First-principles data

With DFT (PBE), we obtain for KLi6BiO6 (R-3m, No. 166) (under uniaxial strain of +1.5% in the [1-100] direction, other dimensions fixed) a conduction-band effective mass of 0.50 m0.
Calculations on AuCu3-type LaPd3 ((001) biaxial strain, ε = -2%) with DFT (PBEsol) yield a density of 10.86 g/cm³, an average distance from each atom to its closest neighbor of 2.876 Å, a shortest center-to-vertex distance in the La coordination polyhedron of 2.876 Å, a distance from La to its farthest first-shell neighbor of 2.936 Å and a strain perpendicular to the (001) plane of 2.060 %.
With DFT (PBE), we obtain for PtPd5Si3 (Amm2, No. 38) (+0.75% strain applied along the [001] axis) an atomic volume of 14.5 Å³/atom.
With DFT (PBEsol), we obtain for α-Co (P63/mmc, No. 194) ((0001) biaxial strain, ε = -1.2%) a min. optical phonon freq. at Γ (imag. as negative) of 162.8 1/cm.
With PET-OMat-S (machine-learned potential), we obtain for Sc6Lu2CN (Fm-3m) a K_0 of 78 GPa.
With revPBE, we obtain for NbCu (P4/mmm, No. 123) a D(E) averaged from about 0.2 eV below to about 0.2 eV above E_F of 0.860 states/eV per atom and a Fermi-surface average of v_F of 5.307 10⁵ m/s.
Calculations on Mn2S3 (R-3c, No. 167) with DFT (PBE) (remark: not the ground state) yield a D(E) averaged from about 0.2 eV below to about 0.2 eV above E_F of 0.516 states/eV per atom, a spin polarization near the Fermi level of -73.62 % and a highest spin magnetic moment among all atomic sites of 1.955 μ_B.
With PET-OMat-S (machine-learned potential), we obtain for ZrNbN2 (P4/mmm) (-2% uniaxial strain along [110]) a min. optical phonon freq. at Γ (imag. as negative) of -69.76 1/cm.
With PET-OMat-S (machine-learned potential), we obtain for RuCoNiAl (F-43m, No. 216) a G_Hill of 64.73 GPa, an aggregate Young's modulus Y (VRH) of 174.2 GPa, a c11 of 215.9 GPa, a c12 of 174.3 GPa, a c44 of 131.8 GPa and a Hill-averaged Poisson ratio of 0.346.
With SevenNet-l3i5 (machine-learned potential), we obtain for LaMoSb3 (Pbcm, No. 57) a K_0 of 68 GPa.
With DFT (PBE), we obtain for Pb2SnTiO6 (P4/mmm) (remark: doubtful) a reciprocal of the direction-averaged inverse hole effective mass of 0.528 m0.
With DFT (PBEsol), we obtain for YSc2InN4 (P2/m) a conduction-band effective mass of 0.26 m0.
Calculations on TiCu (Amm2, No. 38) (-3% strain applied along the [100] axis) with DFT (r2SCAN) yield a distance from Cu to its farthest first-shell neighbor of 2.885 Å and a mean strain normal to the load axis of 1.067 %.
Calculations on Hf2ZrCN2 (P3m1, No. 156) with DFT (PBE) yield an atomic volume of 12.2 Å³/atom.
Calculations on LiLa2FeO6 (R-3) (+1.2% biaxial strain in the (0001) plane) with DFT (r2SCAN) yield an atomic volume of 11.4 Å³/atom.
Calculations on GdHfF7 (P21, No. 4) with PBE+U yield a net magnetization of 0.78 Bohr magnetons per atom.
With r2SCAN+D3(BJ), we obtain for Sb4SeTe5 (P1, No. 1) an atomic volume of 31.8 Å³/atom.
Calculations on Bi2O2Te (I4/mmm, No. 139) with PET-MAD-S 1.6 (machine-learned potential) yield a K_0 of 72 GPa.
Calculations on Tl3AsO3 (R3m, No. 160) with DFT (PBE) yield an enthalpy of formation of -0.79 eV/atom.
Calculations on MoNi2Cu (P-6m2, No. 187) with DFT (PBE) yield a density of 9.103 g/cm³, an average distance from each atom to its closest neighbor of 2.557 Å, a cell length a of 2.662 Å, a cell length c of 8.231 Å and a ⟨d_NN⟩ (Mo site, 12-fold coordination) of 2.626 Å.
With DFT (r2SCAN), we obtain for RbAgFeO2 (Cccm, No. 66) a highest spin magnetic moment among all atomic sites of 3.800 μ_B.
With rVV10, we obtain for In3GaSe3S (P3m1, No. 156) (external pressure of 4 GPa) an atomic volume of 26.0 Å³/atom.
Calculations on K4PbCSe (R3m, No. 160) with HSE06@PBE yield a calculated E_g of 1.70 eV.
Calculations on Mo4SSe7 (Pm, No. 6) (-1.2% strain applied along the [100] axis) with GFN1-xTB (tight binding) (remark: doubtful: it relaxed to a cell whose proportions differ from the given one's by over 8%) yield a conduction-band effective mass of 1.04 m0.